Simulation summary

Within r2SCAN, Pb2Tl2O3 (space group P21/c) is found to have a modulus of elasticity in shear of 13 GPa and a Young's modulus of elasticity of 33 GPa.
Ni2GeSi (space group P21/m) was studied in r2SCAN, where its modulus of elasticity in shear equals 80 GPa and its Young's modulus of elasticity equals 206 GPa.
Within r2SCAN, MgBiSiS4 (space group P4/nnc) is found to have a modulus of elasticity in shear of 14 GPa and a Young's modulus of elasticity of 34 GPa.
Within r2SCAN, 1:2 ordered perovskite barium magnesium niobium oxide is found to have a modulus of elasticity in shear of 88 GPa and a Young's modulus of elasticity of 218 GPa.
GaHg2Te3I (space group Cm) was studied in r2SCAN+rVV10, where its modulus of elasticity in shear equals 10 GPa and its Young's modulus of elasticity equals 25 GPa.
Within r2SCAN, Ti3Sb (space group Pm-3n) is found to have a modulus of elasticity in shear of 64 GPa and a Young's modulus of elasticity of 164 GPa.
Within r2SCAN, Ni4FeGd (space group P6/mmm) is found to have a modulus of elasticity in shear of 69 GPa and a Young's modulus of elasticity of 179 GPa.
Within r2SCAN, In3Au2 (space group P63/mmc) is found to have a modulus of elasticity in shear of 20 GPa and a Young's modulus of elasticity of 56 GPa.
Within r2SCAN+U, Mg5CuO6 (space group C2) is found to have a modulus of elasticity in shear of 108 GPa and a Young's modulus of elasticity of 267 GPa.
NdPrTe2 (space group R3m) was studied in r2SCAN+rVV10, where its modulus of elasticity in shear equals 32 GPa and its Young's modulus of elasticity equals 81 GPa.
SnAl4In4SiTe8 (space group P-4) was studied in r2SCAN+rVV10, where its modulus of elasticity in shear equals 19 GPa and its Young's modulus of elasticity equals 47 GPa.
BiIn2Te4 (space group I4/m) was studied in r2SCAN+rVV10, where its modulus of elasticity in shear equals 14 GPa and its Young's modulus of elasticity equals 33 GPa.
MoVTiB6 (space group P6mm) was studied in r2SCAN, where its modulus of elasticity in shear equals 228 GPa and its Young's modulus of elasticity equals 542 GPa.
Within r2SCAN, Nb2CAs MAX phase (space group P63/mmc) is found to have a modulus of elasticity in shear of 131 GPa and a Young's modulus of elasticity of 327 GPa.
BeNbZrB3 (space group P3m1) was studied in r2SCAN, where its modulus of elasticity in shear equals 219 GPa and its Young's modulus of elasticity equals 502 GPa.
Ni4CuO5 (space group C2/m) was studied in r2SCAN+U, where its modulus of elasticity in shear equals 89 GPa and its Young's modulus of elasticity equals 233 GPa.
Fe2Sr3Si3O12 (space group Ia-3d) was studied in r2SCAN+U, where its modulus of elasticity in shear equals 82 GPa and its Young's modulus of elasticity equals 208 GPa.
Within r2SCAN+rVV10, SnBi2S4 (space group R-3m) is found to have a modulus of elasticity in shear of 23 GPa and a Young's modulus of elasticity of 58 GPa.
Within r2SCAN, Mg10Sc3N2 (space group R-3m) is found to have a modulus of elasticity in shear of 32 GPa and a Young's modulus of elasticity of 82 GPa.
Within r2SCAN+rVV10, Tl2Hg2ZnS4 (space group C2/c) is found to have a modulus of elasticity in shear of 16 GPa and a Young's modulus of elasticity of 41 GPa.
Within r2SCAN, Zn4HgSr (space group P-6m2) is found to have a modulus of elasticity in shear of 30 GPa and a Young's modulus of elasticity of 77 GPa.
PtIrP4 (space group Pbca) was studied in r2SCAN, where its modulus of elasticity in shear equals 139 GPa and its Young's modulus of elasticity equals 338 GPa.
Within r2SCAN, K3Sb7O9S3 (space group P63) is found to have a modulus of elasticity in shear of 14 GPa and a Young's modulus of elasticity of 35 GPa.
Within r2SCAN, gallium orthovanadate (GaVO4) (space group P2/c) is found to have a modulus of elasticity in shear of 13 GPa and a Young's modulus of elasticity of 29 GPa.
As2Te2Se (space group P21/c) was studied in r2SCAN+D4, where its modulus of elasticity in shear equals 13 GPa and its Young's modulus of elasticity equals 32 GPa.
WScN2 (space group P63/mmc) was studied in r2SCAN, where its modulus of elasticity in shear equals 129 GPa and its Young's modulus of elasticity equals 338 GPa.
Within r2SCAN, PbSi2O6 (space group P-31m) is found to have a modulus of elasticity in shear of 128 GPa and a Young's modulus of elasticity of 320 GPa.
Within r2SCAN, Ni4HfMg (space group F-43m) is found to have a modulus of elasticity in shear of 79 GPa and a Young's modulus of elasticity of 206 GPa.
γ′-Fe4N (space group Pm-3m) was studied in r2SCAN, where its modulus of elasticity in shear equals 20 GPa and its Young's modulus of elasticity equals 58 GPa. When Fe4N (Pm-3m) is measured, the Young's modulus is 159 GPa (γ').
Within r2SCAN, RuKO3 (space group Pm-3m) is found to have a modulus of elasticity in shear of 115 GPa and a Young's modulus of elasticity of 288 GPa.
Within r2SCAN, BiCs2Sb (space group P21/c) is found to have a modulus of elasticity in shear of 4 GPa and a Young's modulus of elasticity of 11 GPa.
Within r2SCAN+rVV10, IrGeAs (space group Pmn21) is found to have a modulus of elasticity in shear of 115 GPa and a Young's modulus of elasticity of 282 GPa.